Calculated properties

Task: estimate the DD-RSH-CAM result for a substitutional Au impurity at the Si site in 4H-carborundum (Wyckoff 2b site, 4-fold coordinated by C, mean neighbour distance 1.89 Å).
Answer: lowest stable charge -3 e

Task: estimate the optB88-vdW//rev-vdW-DF2 result for the overall reaction MoCl₄ (g) + 6SiH₂I₂ (g) → MoSi₂ (s) + SiCl₄ (g) + 3SiI₄ (g) + 6H₂ (g) (remark: this method missed its lab check, putting depositions too far uphill).
Answer: electronic reaction energy -3.85 eV, reaction free energy with each gas at 1 bar (200 °C) -4.65 eV, reaction free energy with each gas at 1 bar (300 °C) -4.78 eV and reaction free energy with each gas at 1 bar (400 °C) -4.92 eV

Q: What does r2SCAN molecular dynamics give for a PKA on the O sublattice of disilicon dinitride oxide (Si₂N₂O) (sinoite-type, a > b > c, coordinated by 2 Si, 200-atom cell, T = 0 K, initial velocity ~3° from directly away from one bonded atom, 29° from a bond vector toward a neighbor, 99° to c, aimed to miss the N atom 2.7 Å ahead by 0.5 Å, one run at a recoil energy of 20.6 eV)?
A: The distance of the struck atom from its site (at 28.94 fs) is 1.97 Å, the distance of the struck atom from its site (at 41.24 fs) is 2.37 Å, the distance of the struck atom from its site (at 62.98 fs) is 2.72 Å, the distance of the struck atom from its site (at 94.5 fs) is 2.69 Å, the distance of the struck atom from its site (at 140.48 fs) is 2.83 Å and the distance of the struck atom from its site (at 210.88 fs) is 3.16 Å.

Q: What does r2SCAN+rVV10 give for a surface Mo atom (bonded to H and 10 Mo, and to C of the adsorbate; level with the adsorbate-free surface's top heavy atom) beside reacted thiophene (rearranged) on bare Mo(110) (coverage 0.89 per nm²) (remark: other products may be lower)?
A: The bond length Mo-H is 2.02 Å, the shortest bond length Mo-Mo is 2.64 Å, the longest bond length Mo-Mo is 3.18 Å and the bond length Mo-C (to the adsorbate) is 2.21 Å.

Q: What does ωB97M-V//PBE0-D3(BJ) give for the gas-phase reaction Al(tfac)3 → Al(tfac)2 + tfac (tfac: trifluoroacetylacetonato) (remark: not checked against measurements; the program warned about an electronic state)?
A: The bond dissociation enthalpy at 298 K is 465.1 kJ/mol, the Gibbs energy of reaction at 298 K and 1 bar is 400 kJ/mol, the Gibbs energy of reaction at 500 K and 1 bar is 352 kJ/mol and the Gibbs energy of reaction at 700 K and 1 bar is 304 kJ/mol.

Task: estimate the RPBE//r2SCAN+rVV10 result for the removal of one surface atom as InBr(g) on initially bare InP(110) surface at HBr coverage of 2.0 nm⁻² (in-plane supercell area: 1.47 nm2) (remark: not checked against measurements; an upper bound).
Answer: removal energy (at the easiest site found, with any ligands taken from the surface) 1.59 eV

Task: estimate the PBE0-D3(BJ) result for gaseous Hf(MeCp)(OtBu)3.
Answer: shortest Hf-C distance (centre to ligand) 2.524 Å, longest Hf-C distance (centre to ligand) 2.556 Å, shortest Hf-O distance (centre to ligand) 1.917 Å, longest Hf-O distance (centre to ligand) 1.934 Å, intrinsic atomic orbital charge on the central Hf 1.47 e and Bader charge on the central Hf 2.56 e

Q: What does r2SCAN+rVV10 give for the reaction SbH3(g) → SbH2* + H* (dissociative adsorption) at two top atoms that surface each other across a trough (bare Si and bare Si) on otherwise H-terminated Si(110) (1.25 nm² simulation cell)?
A: The length of the new Sb-Si bond in the product is 2.62 Å and the length of the new H-Si bond in the product is 1.49 Å.

Task: estimate the r2SCAN+rVV10//rev-vdW-DF2 result for the surface reaction HfHN(ads) → HfN(ads) + H(ads) on HfN(100) with mixed Hf/N termination (remark: this method puts whole depositions too far uphill; the program warned about an electronic state).
Answer: reaction energy (each species adsorbed separately) 0.50 eV

Q: What does HSE06 on r2SCAN geometries give for an H atom (neighbours Zn at 1.67 Å (which has 3 O), In at 1.84 Å (5 O); nearest O at 2.54 and 2.57 Å) at interstitial H (charge -1; as H on metal; nearest metals Zn at 1.7 Å, In at 1.8 Å, Ga at 3.0 Å, Zn at 3.0 Å and Ga at 3.5 Å) in a-InGaZnO₄ obtained at a quenching rate of 270 K ps⁻¹ (remark: such values missed their lab check, which had only other elements; a learned potential made the glass; usually not the lowest form at this charge)?
A: The quadrupole coupling C_Q of ²H is 0.078 MHz and the field-gradient asymmetry η is 0.17.

Task: estimate the RPBE on r2SCAN geometries result for Ge solute in dititanium nitride (Ti₂N) (space group P4₂/mnm) (chemical potentials bounded by the elemental phases or spontaneous vacancy formation, competing compounds not considered) (remark: not checked against measurements; a lower, disordered structure isn't counted; this route is in doubt).
Answer: equilibrium activation energy of diffusion as an interstitial, from its most stable site (Ti-rich) 1.97 eV and equilibrium activation energy of diffusion as an interstitial, from its most stable site (N-rich) 2.04 eV

Task: estimate the DFT (r2SCAN) result for S substituting for Mo at the coincidence interface of tetragonal MoSi2(110) with N-terminated wurtzite AlN(000-1) (most stable solute position, Γ = 1/0.71 atoms/nm², 4:9 interface supercell, twisted by 0.1°, AlN lattice strained -2.8% and -3.1%) (remark: an idealized interface, with no sites tried inside the AlN).
Answer: shortest S-Si distance from the solute 2.22 Å, shortest S-Mo distance from the solute 2.47 Å, shortest S-N distance from the solute 2.76 Å, shortest S-Al distance from the solute 2.99 Å, Bader charge of the S solute -1.13 e and Voronoi volume of the S solute 17.3 Å³

Q: What does r2SCAN+rVV10 give for the etch step SOCl2(g) → Cl (on 3 Mo) + SOCl (near the surface, with no covalent bond to it) (SOCl2 breaking its S-Cl bond) on monolayer MoS2, with one top S in 16 missing (1.40 nm² cell) (remark: so low a frequency is only rough)?
A: The lower bound on the transition state's imaginary frequency is 126 cm-1.

Task: estimate the hybrid DFT (HSE06) result for t-phase (P42/nmc) Hf₀.₅Zr₀.₅O₂ with Sc dopants on 6.25% of cation sites and both compensating (1.56%) and uncompensated (1.56%) vacancies on the O sublattice (relaxed lattice parameters and positions (zero stress), one Hf₁₅Zr₁₅Sc₂O₆₂ SQS, no configurational averaging) (remark: the same calculation in r2SCAN+rVV10 missed its lab check; the tetragonal cell is distorted, and is tetragonal only on average; linear only in small fields).
Answer: mean static permittivity (at fixed strain) 38.4, lowest principal static permittivity (at fixed strain) 19.7, middle principal static permittivity (at fixed strain) 44.8 and highest principal static permittivity (at fixed strain) 50.7

Q: What does PBE0-D3(BJ)//ωB97X-D3(BJ) give for the reactant complex of the gas-phase abstraction TaCl5 + CH3 → TaCl4 + CH3Cl (doublet) (remark: not checked against measurements; strong spin-orbit coupling is left out)?
A: The enthalpy at 298 K relative to the separated reactants is -23.1 kJ/mol.

Q: What does r2SCAN+rVV10 give for W(NtBu)2(NMe2)2 adsorbed on bare C54-TiSi2(001) (coverage 0.64 per nm², intact) (remark: not checked against measurements; partly dissociated, with a bond stretched by over 18%; the thin slab distorts; the surface is metastable, as it has a lower form; a bond of the surface opens)?
A: The adsorption energy (negative if bound) is -3.51 eV.

Task: estimate the HSE06 on r2SCAN geometries result for a Zn atom (bonded to 5 O at 2.00 to 2.24 Å) in amorphous In-Ga-Zn-O (In:Ga:Zn = 1:1:4) (quenched, defect-free, sample ID 1) (remark: such values missed their lab check; a learned potential made the glass).
Answer: quadrupole coupling C_Q of ⁶⁷Zn 13.8 MHz

Task: estimate the LC-ωPBE-D3(BJ)/SMD//B3LYP-D4 result for the aqueous cleavage of the Si-Cl bond of Si(OSiH3)2(OH)-Cl (a cluster model of SiO2 with leftover Cl) by water (helped by HF) (3 extra explicit H2O, [etchant] = 1 M, associative pathway) (remark: this method missed its lab check).
Answer: Gibbs energy of the reactant complex relative to the separated reactants (25 °C) 25.6 kJ/mol, Gibbs energy of the first transition state relative to the separated reactants (Si-O forms and H transfer, 25 °C) 52.0 kJ/mol, Gibbs energy of the intermediate relative to the separated reactants (adduct, 25 °C) 41.3 kJ/mol, Gibbs energy of the second transition state relative to the separated reactants (Si-Cl breaks and H transfer, 25 °C) 49.6 kJ/mol and Gibbs energy of the product complex relative to the separated reactants (25 °C) -7.9 kJ/mol

Task: estimate the r2SCAN+rVV10 result for initially unpassivated aluminum (100) surface with fluorine adsorbed to an areal density of 0.8 atoms/nm² (in-plane supercell area: 1.27 nm2) (remark: from a provisional projection).
Answer: mean ICOHP of the intact back bonds to Al before the modification (surface Al bonded to 1 F of the added atoms) -2.06 eV and mean ICOHP of the intact back bonds to Al after the modification (surface Al bonded to 1 F of the added atoms) -1.85 eV

Q: What does r2SCAN + Landauer transport give for C impurity at the hcp Ru (112̄4)[11̄00] symmetric tilt GB (at interstitial sites, 3.1 atoms nm⁻² of solute) (remark: this method missed its lab check on pure metals' clean boundaries; may not be converged)?
A: The specific resistance added to the clean boundary's is -0.136 fΩ m², the specific resistance is 0.607 fΩ m², the mean electron reflection probability is 51.7 % and the Landauer conductance per area is 0.8514 ×10¹⁵ S/m².

Q: What does r2SCAN-D4/SMD//B3LYP-D4 give for the aqueous-phase peracetic acid oxidation of the Ge-Si bond in a Ge(GeH₃)(SiH₃)(OH)-SiH₃ cluster representing SiGe (stepwise oxidation mechanism, 3 additional explicit waters, etchant concentration 1 mol/L) (remark: this method missed its lab check; the change with temperature is unreliable; ωB97M-V's barriers for Ge and SiGe are far above those from measured etch rates)?
A: The log10 of the Eyring rate per bond in s⁻¹ (80 °C, 1 mol/L of etchant) is 0.6.

Task: estimate the PBE0-D3(BJ)//ωB97X-D3(BJ) result for the gas-phase dissociative ionization e⁻ + PtMe2 → PtMe⁺ + CH3 + 2 e⁻ (remark: not checked against measurements; lacks the spin-orbit correction).
Answer: thermochemical threshold energy at 0 K 11.78 eV

Task: estimate the optB88-vdW//rev-vdW-DF2 result for the reaction Ni(acac)2* → Ni(CH3C(O)CC(CH3)O)(acac)* + H* on Al/Ni-terminated NiAl(110) precovered with 12.2 Al per nm² (1.64 nm² cell, acac: acetylacetonate) (remark: the same calculation in rev-vdW-DF2 missed its lab check on clean surfaces' barriers; an adsorbed state may be short-lived).
Answer: activation barrier from the adsorbed reactant 1.35 eV

Q: What does HISS give for an N dangling bond (backed by three Ga) with added H near the interface of SiO2 on the polar faces of GaN (N-face GaN(0001̄)/SiO₂, interface no. 2, 1.0 Å on the GaN side) (remark: one site in one model; shallow levels aren't counted; a lower structure may be missing)?
A: The stable charge across the gap of GaN is 0.00 e.

Task: estimate the vdW-DF2 result for atomic F adsorbed on bare RuO2(110) (coverage 0.85 per nm²) (remark: the same calculation in r2SCAN+rVV10 missed its lab check).
Answer: adsorption energy (negative if bound) -3.81 eV and adsorption energy (against half a free F2 molecule) -2.90 eV

Task: estimate the DFT (r2SCAN) result for an In atom (bonded to 5 O; to 6 O without the defect; 2.41 Å from the defect) at an O vacancy holding one H (charge -1; as H on metal; the missing O was bonded to 2 In and 2 Ga; nearest metals Ga at 2.0 Å, In at 2.2 Å, In at 2.4 Å, Ga at 2.5 Å and Ga at 3.3 Å) in amorphous In-Ga oxide (In:Ga = 3:1) (remark: not checked against measurements; a learned potential made the glass; it may ionize in a larger cell; metals trap two of the electrons, and in HSE06 such forms are almost never as stable as charge +1; includes a lasting rearrangement of the glass; without the cell's charged background, about 0.2 eV higher per unit of positive charge; with the core hole its sign may differ).
Answer: initial-state In 1s binding-energy shift (relative to its element's mean in the defect-free film) 0.42 eV and initial-state In 1s binding-energy shift (relative to the same atom without the defect) 0.38 eV

Task: estimate the ωB97X-D3(BJ) result for the gas-phase reaction Si(CH3)3(NHSi(CH3)3) + Si(NH2)4 → Si(CH3)3(NHSi(NH2)3) + Si(CH3)3(NH2) (second reactant: a molecular model of an amino group; surface modeled: silicon nitride).
Answer: activation entropy at 298 K and 1 bar (from separated reactants, singlet path) -197.2 J/(mol K) and zero-point contribution to the activation enthalpy (from separated reactants, singlet path) 2.3 kJ/mol

Task: estimate the HSE06 on r2SCAN+rVV10 geometries result for layered hexagonal (held flat) AlN with B on 25% of the cation sites, with the dopants filling adjacent basal planes in turn (stress-free, Al36B12N48 cell) (remark: not checked against measurements).
Answer: highest filled level relative to the wurtzite phase's (aligned at the anions) 0.36 eV and lowest empty level relative to the wurtzite phase's (aligned at the anions) -0.13 eV

Q: What does r2SCAN+rVV10 give for [AlMe2Cl]2 adsorbed on hydroxylated α-Al2O3(0001), with 15.3 bridging OH per nm² (molecularly adsorbed at 0.73 per nm²) (remark: partly dissociated, with a bond stretched by over 18%)?
A: The deformation energy of the surface is 1.14 eV, the deformation energy of the adsorbate is 3.66 eV, the interaction energy of the deformed adsorbate and surface is -6.38 eV and the nonlocal dispersion term of the adsorption energy is -0.62 eV.

Q: What does DFT (PBEsol) give for anatase-phase TiO₂ in which 1 Ga and 1 Ta replace Ti atoms in a cell of 16 formula units (stress-free Pmm2 phase, lowest-energy configuration sampled, parent anatase axes ordered a ≤ b) (remark: not checked against measurements; includes local shifts around the defects)?
A: The mean polar displacement of Ti along a is 0.000 Å, the mean polar displacement of Ti along b is 0.000 Å, the mean polar displacement of Ti along c is 0.002 Å and the ionic polarization from formal charges is 0.3 μC/cm².

Task: estimate the PBEsol (partly with r2SCAN force constants) + T-matrix and Boltzmann transport result for Mg at an interstitial site in germanium (Ge) (q = +2, defect density 1×10²⁰ cm⁻³, without phonon-carrier scattering) (remark: the same calculation in r2SCAN missed its lab check on dopants that give free carriers; the host's gap nearly or wholly closes in this functional).
Answer: lattice thermal conductivity at 300 K (with only the defect's force-constant change, as if it had no mass) 41.6 W/(m K)

Task: estimate the r2SCAN-D4//ωB97X-D3(BJ) result for the TeO⁺ + OH⁻ channel in the electron-impact ion-pair dissociation of gas-phase TeO(OH) (remark: not checked against measurements).
Answer: thermochemical threshold energy at 0 K 10.52 eV